DFT results

the reaction Co(acac)2* → Co(CH3C(O)CHC(CH2)O)(acac)* + H* on Si-terminated CoSi2(111) precovered with 4.0 CH3 per nm² (1.49 nm² cell, acac: acetylacetonate) was studied in rev-vdW-DF2 (remark: the surface itself rearranges), where its d_TS(C-H), breaking bond equals 1.54 Å, its abs(ν_imag) at the TS, rigid slab equals 833 cm⁻¹, its net adsorbate charge at the transition state from Bader analysis equals -1.46 e and its zero-point vibrational energy correction to the forward reaction barrier equals -0.15 eV.
Within detailed balance with unit sticking on optB88-vdW//rev-vdW-DF2, ring fragment cyclo[C(CH3)CH2CH2CH2CH] on Al-terminated D0_23-ZrAl3(110) (remark: the same calculation in rev-vdW-DF2 missed its lab check on binding energies) is found to have a log10 k_des (s⁻¹) at 200 °C of 7.9, a log10 k_des (s⁻¹) at 300 °C of 9.6 and a log10 k_des (s⁻¹) at 400 °C of 10.8.